DFT results

OH-terminated amorphous Al2O3 (7.2 OH nm⁻²), surface O atom (bonded to 3 Al; accepting an H bond from O; 2.9 Å below the adsorbate-free surface's top heavy atom) beside intact adsorbed SiH2, surface coverage 0.90 nm⁻² by r2SCAN+rVV10 (remark: one small patch, and a learned potential made the glass; the surface is metastable, as it has a lower form; at best metastable, as a reacted form is lower; a bond of the surface opens) → minimum bond distance r_min(O–Al) 1.78 angstrom, maximum bond distance r_max(O–Al) 1.90 angstrom, H-to-acceptor distance in the hydrogen bond received from oxygen 1.71 angstrom